With r²SCAN+U, we obtain for Co2IBr3 in C2 a ρ of 4.05 g/cm^3 and a decomposition energy (negative if stable) of 14 meV/atom.
Calculations on Sc2MoN3 in C222 with DFT (r2SCAN) yield a ρ of 5.83 g/cm^3, a decomposition energy (negative if stable) of 14 meV/atom and an E_coh per atom of 6.30 eV/atom.
Calculations on Cd3NiCr8S16 in P63mc, #186 with DFT (r2SCAN) yield a ρ of 4.20 g/cm^3 and an E_coh per atom of 3.93 eV/atom.
With r²SCAN+rVV10, we obtain for Ga3SbAs2 in I-4m2, #119 a ρ of 5.45 g/cm^3, a decomposition energy (negative if stable) of 30 meV/atom and an E_coh per atom of 3.33 eV/atom.